Calculations on the (110) face of PdCoFe$_2$ (#123) (thickness t = 5.8 Å) with PBE yield a surface formation energy of 1.98 J/m^2.
Calculations on a N substitutional on C (site 5 of 5) in W$_2$Si$_3$C$_5$ (#156) (20% N doping) with PBEsol yield a lattice parameter along the a axis of 3.047 Å, a cell parameter along the c axis of 13.76 Å, an average distance from the dopant site to its 4 nearest neighbors of 2.027 Å and a per-atom volume change ΔV/V$_0$ of -2.116 %.
Calculations on Sb$_3$GaSe$_3$STe$_2$ (#8) with rev-vdW-DF2 yield a ΔE$_f$ of -0.25 eV/atom.
Calculations on the (010) face of CaSb$_2$ (#11) (thickness t = 6.4 Å) with PET-OMat-S (machine-learned potential) yield a surface formation energy of 0.61 J/m^2.
Calculations on the neutral Cd vacancy (next to 4 Se) in Cd$_2$SeS (#115) (24-atom host supercell) with MS2 (remark: doubtful) yield a net spin magnetic moment per cell of 0.283 μB and a maximum local spin moment of 0.048 μB.
With PET-OMat-S (machine-learned potential), we obtain for CuPt-ordered GaInSb$_2$ a ΔE$_f$ of -0.11 eV/atom.
Calculations on CuAg (#166) with r2SCAN yield a near-Fermi-level density of states (DOS, window half-width ≈ 0.2 eV) of 0.271 states/eV per atom and a Fermi velocity averaged over the Fermi surface of 12.90 10⁵ m/s.
With AM05, we obtain for delafossite CoPdO$_2$ (#166) (remark: doubtful) a near-Fermi-level density of states (DOS, window half-width ≈ 0.2 eV) of 0.167 states/eV per atom.